First-principles data

1. Mn3Co (Immm): r²SCAN CIE L* 79, CIELAB red-green coordinate a* -4, CIE 1976 b* coordinate 1, CIE 1976 a,b chroma 4
2. Cs3RbTl2F9 (P-3m1): r²SCAN CIE L* 23, CIELAB red-green coordinate a* 5, CIE 1976 b* coordinate 3, CIE 1976 a,b chroma 6
3. Ba2AgZn3 (Fmmm): r²SCAN CIE L* 86, CIELAB red-green coordinate a* -1, CIE 1976 b* coordinate 6, CIE 1976 a,b chroma 6
4. TaPd6Ag (P4/mmm): r²SCAN CIE L* 85, CIELAB red-green coordinate a* 0.00, CIE 1976 b* coordinate 2, CIE 1976 a,b chroma 2
5. La2Ga3 (Cmce): r²SCAN CIE L* 82, CIELAB red-green coordinate a* -3, CIE 1976 b* coordinate 3, CIE 1976 a,b chroma 4
6. YCo3Si2 (Imma): r²SCAN CIE L* 75, CIELAB red-green coordinate a* 3, CIE 1976 b* coordinate 5, CIE 1976 a,b chroma 6
7. ordered SrIn1.5Al0.5 (Cm): r²SCAN CIE L* 83, CIELAB red-green coordinate a* -3, CIE 1976 b* coordinate 0.00, CIE 1976 a,b chroma 3
8. La5Ni2Ge5 (C2/m): r²SCAN CIE L* 74, CIELAB red-green coordinate a* 0.00, CIE 1976 b* coordinate 1, CIE 1976 a,b chroma 1
9. TiFeGa2 (P4/mmm): r²SCAN CIE L* 74, CIELAB red-green coordinate a* 4, CIE 1976 b* coordinate 3, CIE 1976 a,b chroma 5
10. β-LiSn (I41/amd): r²SCAN CIE L* 82, CIELAB red-green coordinate a* -1, CIE 1976 b* coordinate -4, CIE 1976 a,b chroma 4
11. MgZrNiPt (F-43m): r²SCAN CIE L* 70, CIELAB red-green coordinate a* 3, CIE 1976 b* coordinate -5, CIE 1976 a,b chroma 6
12. LiPdAu2O4 (C2/m): r²SCAN CIE L* 65, CIELAB red-green coordinate a* -5, CIE 1976 b* coordinate 1, CIE 1976 a,b chroma 6
13. VMoRu (P4/nmm): r²SCAN CIE L* 85, CIELAB red-green coordinate a* 1, CIE 1976 b* coordinate 1, CIE 1976 a,b chroma 1
14. TiVMnN (I4mm): r²SCAN CIE L* 75, CIELAB red-green coordinate a* 1, CIE 1976 b* coordinate -1, CIE 1976 a,b chroma 2
15. La3Pd2Si2N3 (I4/mmm): r²SCAN CIE L* 57, CIELAB red-green coordinate a* -1, CIE 1976 b* coordinate -5, CIE 1976 a,b chroma 5
16. Nb5Ni4P4 (I4/m): r²SCAN CIE L* 77, CIELAB red-green coordinate a* 0.00, CIE 1976 b* coordinate 2, CIE 1976 a,b chroma 2
17. TiSbS4 (P2/m): r2SCAN+rVV10 CIE L* 60, CIELAB red-green coordinate a* 1, CIE 1976 b* coordinate 4, CIE 1976 a,b chroma 4
18. La4AgZn (P4/mmm): r²SCAN CIE L* 84, CIELAB red-green coordinate a* -2, CIE 1976 b* coordinate 4, CIE 1976 a,b chroma 4
19. Sc2Zn2In (Cmmm): r²SCAN CIE L* 74, CIELAB red-green coordinate a* 2, CIE 1976 b* coordinate 4, CIE 1976 a,b chroma 5
20. CuNi3O6 (Cmmm): r2SCAN+U CIE L* 68, CIELAB red-green coordinate a* 2, CIE 1976 b* coordinate 2, CIE 1976 a,b chroma 3
21. Ti4NiInN2 (P-6m2): r²SCAN CIE L* 78, CIELAB red-green coordinate a* -1, CIE 1976 b* coordinate 0.00, CIE 1976 a,b chroma 1
22. ZrCu2Zn10 (Fmmm): r²SCAN CIE L* 78, CIELAB red-green coordinate a* 2, CIE 1976 b* coordinate 0.00, CIE 1976 a,b chroma 2
23. Ba2NiRhBi4 (Amm2): r2SCAN+rVV10 CIE L* 74, CIELAB red-green coordinate a* 1, CIE 1976 b* coordinate 6, CIE 1976 a,b chroma 6
24. Ca2Au6Ge (P-3m1): r²SCAN CIE L* 87, CIELAB red-green coordinate a* -3, CIE 1976 b* coordinate 6, CIE 1976 a,b chroma 6
25. CaY3Co (Pm-3m): r²SCAN CIE L* 77, CIELAB red-green coordinate a* 6, CIE 1976 b* coordinate -2, CIE 1976 a,b chroma 6
26. Ta2FeCo (Amm2): r²SCAN CIE L* 80, CIELAB red-green coordinate a* 0.00, CIE 1976 b* coordinate 1, CIE 1976 a,b chroma 1
27. HfPd2Al5 (I4/mmm): r²SCAN CIE L* 80, CIELAB red-green coordinate a* 0.00, CIE 1976 b* coordinate 1, CIE 1976 a,b chroma 1
28. Dy3Sc2S7 (C2/m): r²SCAN CIE L* 50, CIELAB red-green coordinate a* -3, CIE 1976 b* coordinate -9, CIE 1976 a,b chroma 9
29. La2Cu3GaGe4 (P-4m2): r²SCAN CIE L* 79, CIELAB red-green coordinate a* 0.00, CIE 1976 b* coordinate 1, CIE 1976 a,b chroma 1
30. Ba2CuGa3Al4 (P-4m2): r²SCAN CIE L* 80, CIELAB red-green coordinate a* 0.00, CIE 1976 b* coordinate -1, CIE 1976 a,b chroma 1
31. titanium trialuminide (TiAl3) (I4/mmm): r²SCAN CIE L* 79, CIELAB red-green coordinate a* -2, CIE 1976 b* coordinate 0.00, CIE 1976 a,b chroma 2
32. Mg3Pd2Sn (Cmmm): r²SCAN CIE L* 82, CIELAB red-green coordinate a* -3, CIE 1976 b* coordinate 2, CIE 1976 a,b chroma 3